Calculated properties

With PBEsol, we obtain for CuAgCo5 [I4mm] a volumetric mass density of 9.612 g/cm^3, a nearest-neighbor distance averaged over all atoms of 2.445 angstrom, a lattice parameter a of 2.543 angstrom, a unit-cell parameter c of 24.91 angstrom and a mean Ag-site bond distance (CN = 12) of 2.671 angstrom. Calculations on SnAg2SbBi2 [Cm] with PBEsol yield a volumetric mass density of 9.037 g/cm^3, a nearest-neighbor distance averaged over all atoms of 2.911 angstrom, a lattice parameter a of 8.312 angstrom, a b-axis lattice constant of 4.863 angstrom, a unit-cell parameter c of 8.453 angstrom and a cell angle beta (conventional cell) of 109.9 degrees. With r2SCAN, we obtain for cubic FeLaO3 a volumetric mass density of 6.834 g/cm^3, a nearest-neighbor distance averaged over all atoms of 2.108 angstrom, a lattice parameter a of 3.893 angstrom and a minimum nearest-neighbour distance for Fe of 1.946 angstrom. Measurements on FeLaO3 (orthorhombic, Pnma) find a density of 6.63 g/cm³. Calculations on CaBa2B2O6 [R-3m] with r2SCAN yield a volumetric mass density of 4.707 g/cm^3, a nearest-neighbor distance averaged over all atoms of 1.729 angstrom, a lattice parameter a of 5.501 angstrom, a unit-cell parameter c of 17.46 angstrom and a mean Ca-site bond distance (CN = 6) of 2.313 angstrom. With r2SCAN, we obtain for Co3Mo [I4/mmm] a volumetric mass density of 9.861 g/cm^3, a nearest-neighbor distance averaged over all atoms of 2.526 angstrom, a lattice parameter a of 3.599 angstrom, a unit-cell parameter c of 7.093 angstrom and a mean Co-site bond distance (CN = 12) of 2.532 angstrom. Calculations on HfMnRhCu [P-42m] with PBEsol yield a volumetric mass density of 11.26 g/cm^3, a nearest-neighbor distance averaged over all atoms of 2.639 angstrom, a lattice parameter a of 6.499 angstrom, a unit-cell parameter c of 5.585 angstrom and a mean Cu-site bond distance (CN = 14) of 2.865 angstrom. Calculations on WSSe [Cm] with r2SCAN+D3(BJ) yield a volumetric mass density of 8.451 g/cm^3, a nearest-neighbor distance averaged over all atoms of 2.443 angstrom, a lattice parameter a of 12.94 angstrom, a b-axis lattice constant of 3.236 angstrom, a unit-cell parameter c of 9.794 angstrom and a cell angle beta (conventional cell) of 122.0 degrees. With r2SCAN, we obtain for Al3RhTi2 [Cmmm] a volumetric mass density of 5.106 g/cm^3, a nearest-neighbor distance averaged over all atoms of 2.734 angstrom, a lattice parameter a of 3.841 angstrom, a b-axis lattice constant of 12.05 angstrom, a unit-cell parameter c of 3.928 angstrom and a mean Rh-site bond distance (CN = 12) of 2.752 angstrom.